DFT results

Q: What does LAK on r2SCAN geometries give for an In atom (bonded to 4 O; 3.56 Å from the defect) at an O vacancy holding one H (charge +1; as H on metal; the missing O was bonded to 4 In; nearest metals In at 1.9 Å, In at 2.4 Å, In at 2.4 Å, In at 2.8 Å and Zn at 3.5 Å) in amorphous InZnO_x (In/Zn = 2/1) (remark: such values missed their lab check, which had only other elements; a learned potential made the glass)?
A: The ¹¹⁵In C_Q is 364 MHz.

Q: What does DFT-r2SCAN give for an In atom (bonded to 6 O; 2.53 Å from the defect) at interstitial H (charge +1; as a hydroxyl; nearest metals Zn at 2.3 Å, Zn at 2.3 Å, In at 2.5 Å, In at 2.6 Å and In at 2.7 Å) in amorphous InZnO_x (In/Zn = 5/1) (remark: such values missed their lab check, which had only other elements; a learned potential made the glass)?
A: The ¹¹⁵In C_Q is -275 MHz and the η (EFG) is 0.16.

Q: What does HSE06 on r2SCAN geometries give for an In atom (bonded to 6 O; 2.90 Å from the defect) at an O vacancy with one H 4.3 Å away (charge -1; as H on metal; the missing O was bonded to 2 In and 1 Ga; the metals nearest to the vacant site are In at 1.8 Å, In at 2.0 Å, In at 2.2 Å, In at 2.3 Å and In at 3.8 Å) in amorphous In-Ga oxide (In:Ga = 2:1) (remark: such values missed their lab check, which had only other elements; a learned potential made the glass; it may ionize in a larger cell; metals trap two of the electrons, and in HSE06 such forms are almost never as stable as charge +1)?
A: The ¹¹⁵In C_Q is -296 MHz.

Q: What does HSE06 on r2SCAN geometries give for an In atom (bonded to 6 O at 2.05 to 2.34 Å) in amorphous In-Ga oxide (In:Ga = 3:1) (defect-free, quenched sample 5) (remark: such values missed their lab check, which had only other elements; a learned potential made the glass)?
A: The ¹¹⁵In C_Q is -146 MHz.

Q: What does DFT-r2SCAN give for an In atom (bonded to 5 O at 2.02 to 2.24 Å) in amorphous In-Ga-Zn-O (In:Ga:Zn = 10:1:1) (pristine, quenched model 7) (remark: such values missed their lab check, which had only other elements; a learned potential made the glass)?
A: The ¹¹⁵In C_Q is -224 MHz and the η (EFG) is 0.79.

Q: What does DFT-r2SCAN give for an In atom (bonded to 5 O at 2.02 to 2.51 Å) in amorphous In-Ga-Zn-O (In:Ga:Zn = 2:3:1) (pristine, quenched model 4) (remark: such values missed their lab check, which had only other elements; a learned potential made the glass)?
A: The ¹¹⁵In C_Q is 128 MHz and the η (EFG) is 0.36.